DFT results

When the (100) surface of SrRhGa3 (space group I4mm) (13.0 Å film) is calculated with mBEEF, the work function is 3.6 eV.
We ran r²SCAN+rVV10 on a (0001)-oriented surface of Cu₂Ni₃Ge₂ (space group R3̄m) (thickness t = 12.3 Å) and found that its work function is 4.2 eV.
When a (101)-oriented surface of TaRh₂ (space group I4₁/amd) (thickness t = 7.6 Å) is calculated with r²SCAN+SOC, the work function is 4.4 eV.
When a (112̄0)-oriented surface of MnIr₃ (space group P6̄m2) (thickness t = 6.7 Å) is calculated with PBEsol (remark: doubtful), the work function is 4.7 eV.